Calculated properties

HSE06//r²SCAN+rVV10 run on clean (101) surface of anatase TiO2 with 5.2 O nm⁻² exchanged for Br at a ratio of 2 Br per O, reaction O(surface) + Br2(g) → 2 Br(surface) + 1/2 O2(g), surface area of 1.16 nm² per cell (remark: not checked against measurements; a rebuilt layer, which a real surface needn't reach) finished: mean ΔE_rxn from zero up to this coverage = 1.39 eV
RPBE//r²SCAN+rVV10 run on hydroxylated α-quartz SiO2(0001) with 9.7 geminal silanols per nm², after adsorption of 1.4 HF per nm², reaction HF(g) → HF(surface, split or whole), surface area of 1.44 nm² per cell (remark: not checked against measurements) finished: mean ΔE_rxn from zero up to this coverage = -0.52 eV, mean energy change of the reaction on going from 0.7 nm⁻² to this coverage = -0.56 eV
HSE06//r²SCAN+rVV10 run on HF/Y2O3(111) (bixbyite phase, coverage 3.1 nm⁻², clean starting surface), reaction HF(g) → HF(surface, split or whole), surface area of 1.94 nm² per cell (remark: not checked against measurements) finished: mean ΔE_rxn from zero up to this coverage = -2.38 eV, mean energy change of the reaction on going from 1.5 nm⁻² to this coverage = -2.05 eV
r²SCAN+rVV10 run on initially bare TiN(100), after adsorbing 1.4 O per nm², reaction 1/2 O2(g) → O(surface), 0.71 nm² cell (remark: not checked against measurements; a rebuilt layer, which a real surface needn't reach) finished: mean ΔE_rxn from zero up to this coverage = -3.27 eV
RPBE//r²SCAN+rVV10 run on originally adsorbate-free Ge(100) with buckled dimer rows in p(2×2) order, with 4.7 Cl nm⁻² added by adsorption, reaction 1/2 Cl2(g) → Cl(surface), surface area of 1.28 nm² per cell (remark: r2SCAN+rVV10 missed its lab check on metals) finished: mean ΔE_rxn from zero up to this coverage = -1.77 eV, mean energy change of the reaction on going from 3.1 nm⁻² to this coverage = -1.71 eV
r²SCAN+rVV10 run on rearranged NH2- and NH-terminated amorphous Si3N4 surface in which 1.7 NH2 groups per nm² have been replaced by chlorine, reaction NH2(surface) + HCl(g) → Cl(surface) + NH3(g), surface area of 1.16 nm² per cell (remark: not checked against measurements; its edge-sharing tetrahedra may be unusually reactive; one patch of a glass that a learned potential made) finished: mean ΔE_rxn from zero up to this coverage = -0.50 eV, mean energy change of the reaction on going from 0.9 nm⁻² to this coverage = -0.43 eV
r²SCAN+rVV10 run on clean Cu(100) surface after uptake of 11.8 N atoms/nm², reaction NH3(g) → N(surface) + 3/2 H2(g), surface area of 1.01 nm² per cell (remark: this method missed its lab check; the slab may be too thin) finished: mean ΔE_rxn from zero up to this coverage = 1.56 eV
rev-vdW-DF2//r²SCAN+rVV10 run on clean RuAl(110) surface after uptake of 12.0 Cl atoms/nm², reaction Cl(g) → Cl(surface), surface area of 1.00 nm² per cell (remark: r2SCAN+rVV10 missed its lab check; a rebuilt layer, which a real surface needn't reach; r2SCAN+rVV10's magnetism here may be an artefact) finished: mean ΔE_rxn from zero up to this coverage = -3.31 eV
r²SCAN+rVV10 run on Mo(110) precovered with 0.5 ML O in threefold hollow sites (2×1), with 21.5 F/nm² then adsorbed, reaction 1/2 F2(g) → F(surface), surface area of 1.12 nm² per cell (remark: this method missed its lab check; a rebuilt layer, which a real surface needn't reach) finished: mean ΔE_rxn from zero up to this coverage = -3.59 eV, mean energy change of the reaction on going from 14.3 nm⁻² to this coverage = -3.60 eV
r²SCAN+rVV10 run on clean Al(110) surface after uptake of 4.4 S atoms/nm², reaction 1/2 S2(g) → S(surface), surface area of 0.90 nm² per cell (remark: this method missed its lab check; a rebuilt layer, which a real surface needn't reach) finished: mean ΔE_rxn from zero up to this coverage = -2.69 eV, mean energy change of the reaction on going from 2.2 nm⁻² to this coverage = -2.77 eV
HSE06//r²SCAN+rVV10 run on AlN(10-10), with one OH on each top Al and one H on each top N, after replacing 4.3 OH per nm² by Cl, reaction OH(surface) + HCl(g) → Cl(surface) + H2O(g), 0.93 nm² cell (remark: not checked against measurements; the starting surface has a lower form) finished: mean ΔE_rxn from zero up to this coverage = -0.10 eV, mean energy change of the reaction on going from 2.2 nm⁻² to this coverage = -0.04 eV
RPBE//r²SCAN+rVV10 run on OH-terminated β-Ga2O3(010) (5.8 terminal and 5.8 bridging groups per nm²) after exchange of 5.8 OH groups per nm² for bromine, reaction OH(surface) + HBr(g) → Br(surface) + H2O(g), surface area of 1.37 nm² per cell (remark: not checked against measurements) finished: mean ΔE_rxn from zero up to this coverage = -0.34 eV, mean energy change of the reaction on going from 2.9 nm⁻² to this coverage = -0.10 eV